DFT results

BiSbTe3 (space group P21/m)
functional: r2SCAN+rVV10
band gap pressure coefficient: -43.4 meV/GPa
theoretical volume deformation potential of the band gap a<sub>V</sub>: 1.13 eV
theoretical volume deformation potential of the minimum direct band gap: 2.27 eV
bulk modulus: 26.0 GPa

RbSrPu2I8 (space group P2/m)
functional: r2SCAN+U
formation energy per atom: -1.63 eV atom⁻¹

La2Al3Ge4 (space group Cmce)
functional: r2SCAN meta-GGA
ω<sub>p</sub>: 3.16 eV
rms electron group velocity at E<sub>F</sub>: 5.02 ×10⁵ m/s
ρλ: 29.0 ×10⁻¹⁶ Ω m²
lowest Drude plasma frequency: 1.89 eV
maximum Drude plasma frequency: 4.56 eV
best-axis ρλ: 17.6 ×10⁻¹⁶ Ω m²

La<sub>2</sub>Ni<sub>4</sub>Ga<sub>3</sub>Ge (space group P-4m2)
functional: r2SCAN meta-GGA
spectral extent of optical hyperbolicity: 0.00 eV
avg. Im ε<sub>inter</sub> for λ from 800 to 2500 nm: 42

TiRh<sub>2</sub>Pd (space group P4/mmm)
functional: r2SCAN meta-GGA
spectral reflectance R(λ) at 450 nm: 69 %
spectral reflectance R(λ) at 550 nm: 65 %
spectral reflectance R(λ) at 633 nm: 65 %
spectral reflectance R(λ) at 650 nm: 66 %

Sc7SiS5 (space group Cmcm)
functional: r2SCAN meta-GGA
spectral reflectance R(λ) at 450 nm: 32 %
spectral reflectance R(λ) at 550 nm: 40 %
spectral reflectance R(λ) at 633 nm: 54 %
spectral reflectance R(λ) at 650 nm: 56 %

Fe2OF3 (space group C2)
functional: r2SCAN+U
formation energy per atom: -2.29 eV atom⁻¹

La3Sn (space group Pm-3m)
functional: r2SCAN meta-GGA
net spin moment: 0.20 μB/atom

La<sub>6</sub>SbAs<sub>5</sub> (space group C2/m)
functional: r2SCAN+rVV10
occupation n_5d per La atom: 1.9
occupation n_4f per La atom: 0.2
lanthanum 4f band centre (filled states only, Fermi level at zero): -1.17 eV
occupation n_5s per Sb atom: 1.5
antimony 5s band centre (filled states only, Fermi level at zero): -8.27 eV
occupation n_5p per Sb atom: 3.8

La<sub>2</sub>Pd<sub>4</sub>InSn<sub>3</sub> (space group P-4m2)
functional: r2SCAN meta-GGA
absorption cross section per particle volume (C<sub>abs</sub>/V) for a small sphere immersed in water, 400 to 700 nm: 26 μm²/μm³
absorption cross section per particle volume (C<sub>abs</sub>/V) for a small sphere immersed in water, 700 to 1350 nm: 7.2 μm²/μm³

Sr5Au2In (space group I4/mcm)
functional: r2SCAN meta-GGA
spectral reflectance R(λ) at 450 nm: 63 %
spectral reflectance R(λ) at 550 nm: 64 %
spectral reflectance R(λ) at 633 nm: 59 %
spectral reflectance R(λ) at 650 nm: 60 %

CoPt2Te6 (space group P-31m)
functional: r2SCAN+rVV10
bulk modulus B<sub>0</sub>: 58 GPa

La2AuSi2 (space group C2/m)
functional: r2SCAN meta-GGA
elastic constant C<sub>46</sub>: -9.8 GPa

Pt<sub>12</sub>Zn<sub>3</sub>Ga (space group P4/mmm)
functional: r2SCAN meta-GGA
absorptive part of the interband relative permittivity at 3 eV: 14
absorptive part of the interband relative permittivity at 5 eV: 5.4

KBSe<sub>4</sub> (space group C2/c)
functional: r2SCAN+rVV10
theoretical direct band gap: 1.53 eV

K2MnCl5 (space group I4mm)
functional: r2SCAN+U+rVV10
manganese site moment: 3.72 μB

Sr<sub>4</sub>AsS<sub>2</sub> (space group Cmcm)
functional: r2SCAN+rVV10
electron count per formula unit in the interstitial region: 0.32

MnNi3Ga2 (space group P-3m1)
functional: r2SCAN meta-GGA
net spin moment: 0.00 μB/atom

Li<sub>2</sub>AgAsSe<sub>4</sub> (space group I-4)
functional: r2SCAN+rVV10
splitting of the top two valence bands: 0.00 eV

Ba<sub>4</sub>Bi<sub>2</sub>O (space group P2<sub>1</sub>/m)
functional: r2SCAN+rVV10 shifted to the HSE06 gap
theoretical onset–gap separation (E<sub>onset</sub> − E<sub>gap</sub>): 0.15 eV
absorption threshold for vertical transitions at α = 10 μm⁻¹: 1.74 eV
coefficient of direct absorption for 589 nm light: 26 per μm
ideal solar cell efficiency η (thickness L = 0.5 μm, direct absorption): 28.8 %

TlAgHfSeS2 (space group P21/m)
functional: r2SCAN meta-GGA
average net Bader charge per Tl atom: 0.66 e
average net Bader charge per Ag atom: 0.23 e
average net Bader charge per Hf atom: 2.21 e
average net Bader charge per Se atom: -0.82 e
average net Bader charge per S atom: -1.13 e

Y6PtSe2S3 (space group C2/m)
functional: r2SCAN meta-GGA
formation energy per atom: -2.03 eV atom⁻¹

MnLi2NaH6 (space group R3)
functional: HSE06 hybrid DFT
theoretical direct band gap: 2.77 eV

ordered Ta<sub>2.5</sub>Nb<sub>0.5</sub>W<sub>2</sub> (space group P4/mmm)
functional: r2SCAN meta-GGA
shear modulus: 61.7 GPa
E: 170 GPa
Poisson's ratio ν: 0.38
mass per unit volume: 16.9 g/cm3
bulk modulus: 238 GPa
universal elastic anisotropy index: 0.13

BaGaBi<sub>3</sub> (space group Pmn2<sub>1</sub>)
functional: r2SCAN+rVV10
absorptive part of the interband relative permittivity at 3 eV: 15
absorptive part of the interband relative permittivity at 5 eV: 5.8

Sc<sub>5</sub>Rh<sub>6</sub>Al (space group Immm)
functional: r2SCAN meta-GGA
elastic constant C<sub>11</sub>: 248 GPa
elastic constant C<sub>12</sub>: 106 GPa
elastic constant C<sub>13</sub>: 123 GPa
elastic constant C<sub>22</sub>: 262 GPa
elastic constant C<sub>23</sub>: 105 GPa
elastic constant C<sub>33</sub>: 250 GPa

La2MgRh4As3 (space group P-4m2)
functional: r2SCAN meta-GGA
shear modulus: 42.1 GPa
E: 114 GPa
Poisson's ratio ν: 0.35
mass per unit volume: 8.35 g/cm3
bulk modulus: 130 GPa
universal elastic anisotropy index: 1.9

AlScY2S6 (space group R3)
functional: r2SCAN shifted to the HSE06 gap
ordinary refractive index at 589 nm: 2.65
refractive index for 589 nm light polarised parallel to the c-axis: 2.64

BaAu<sub>4</sub> (space group C2/m)
functional: r2SCAN meta-GGA
real part of the dielectric function at 633 nm: -0.70
optical dielectric constant (imaginary part, 633 nm): 16

Cs<sub>2</sub>CaHgSb<sub>2</sub> (space group Ibam)
functional: r2SCAN+rVV10
magnitude of the Ca quadrupole coupling constant: 1.89 MHz
highest ν<sub>NQR</sub>(Ca): 0.378 MHz
EFG tensor eigenvalue V<sub>zz</sub> for Sb: -25.7 ×10²¹ V/m²
Sb-site field-gradient asymmetry parameter: 0.37
magnitude of the Sb quadrupole coupling constant: 338 MHz
highest ν<sub>NQR</sub>(Sb): 98.7 MHz

ZrCo<sub>4</sub>Zn<sub>8</sub> (space group I4/mmm)
functional: r2SCAN meta-GGA
average Bader volume of Zr: 15.1 Å^3
average Bader volume of Co: 12.9 Å^3
average Bader volume of Zn: 13.6 Å^3

Li<sub>4</sub>CuAt<sub>5</sub> (space group R3m)
functional: r2SCAN+rVV10
EFG tensor eigenvalue V<sub>zz</sub> for Cu: -0.52 ×10²¹ V/m²
Cu-site field-gradient asymmetry parameter: 0.00
magnitude of the Cu quadrupole coupling constant: 2.76 MHz
highest ν<sub>NQR</sub>(Cu): 1.38 MHz